crystal & functional & remark & log₁₀[k$_{∞}$(100 °C)/(cm³ molec⁻¹ s⁻¹)] & log₁₀[k$_{∞}$(200 °C)/(cm³ molec⁻¹ s⁻¹)] & log₁₀[k$_{∞}$(300 °C)/(cm³ molec⁻¹ s⁻¹)] & log₁₀[k$_{∞}$(400 °C)/(cm³ molec⁻¹ s⁻¹)] \\
\hline
protonolysis reaction Al(C2H5)Cl2(g) + HCl(g) → AlCl3(g) + C2H6(g) & transition-state theory with Eckart tunneling on CCSD(T)//ωB97X-D3(BJ) & the same calculation in ωB97M-V missed its lab check on rates & -15.9 & -15.4 & -15.0 & -14.7 \\
the gas-phase oxidative addition Ru(CO)4 + HF → RuHF(CO)4 & transition-state theory with Eckart tunneling on PW6B95-D3(BJ)//ωB97X-D3(BJ) & the same calculation in ωB97M-V missed its lab check on rates; may be far slower at low pressure & -23.8 & -21.6 & -20.1 & -19.0 \\
the gas-phase protolysis Ta(CH3O)4(NH2) + NH3 → Ta(CH3O)3(NH2)2 + CH3OH & transition-state theory with Eckart tunneling on ωB97M-V//ωB97X-D3(BJ) & this method missed its lab check on rates & -17.4 & -16.7 & -16.3 & -15.9 \\
gas-phase formation of Ta(CH$_{3}$)$_{3}$ClI and HCl from Ta(CH$_{3}$)$_{3}$Cl$_{2}$ and HI by protonolysis & transition-state theory with Eckart tunneling on r²SCAN-D4//ωB97X-D3(BJ) & the same calculation in ωB97M-V missed its lab check on rates & -21.8 & -20.0 & -18.8 & -17.9 \\
Ti(CH$_{3}$)Cl$_{3}$ + BCl$_{3}$ → TiCl$_{4}$ + BCl$_{2}$CH$_{3}$ (gas-phase ligand exchange) & transition-state theory with Eckart tunneling on PW6B95-D3(BJ)//ωB97X-D3(BJ) & not checked against measurements & -24.9 & -22.9 & -21.6 & -20.6 \\
gas-phase formation of GaI$_{3}$ and C$_{2}$H$_{6}$ from Ga(C$_{2}$H$_{5}$)I$_{2}$ and HI by protonolysis & transition-state theory with Eckart tunneling on CCSD(T)//ωB97X-D3(BJ) & the same calculation in ωB97M-V missed its lab check on rates; its basis overbinds saddles with such heavy atoms, so the barrier is probably too low & -20.4 & -19.0 & -18.1 & -17.5 \\
TaCl$_{5}$ + GeH$_{4}$ → TaHCl$_{4}$ + GeH$_{3}$Cl (gas-phase ligand exchange) & transition-state theory with Eckart tunneling on CCSD(T)//ωB97X-D3(BJ) & not checked against measurements; its basis overbinds saddles with such heavy atoms, so the barrier is probably too low & -25.9 & -23.2 & -21.3 & -20.0 \\
gas-phase formation of BCl$_{2}$OC(CH$_{3}$)(O) and HCl from BCl$_{3}$ and CH$_{3}$C(O)OH by protonolysis & transition-state theory with Eckart tunneling on r²SCAN-D4//ωB97X-D3(BJ) & the same calculation in ωB97M-V missed its lab check on rates; overstated, as the saddle lies below the reactants & -10.9 & -11.7 & -12.1 & -12.4 \\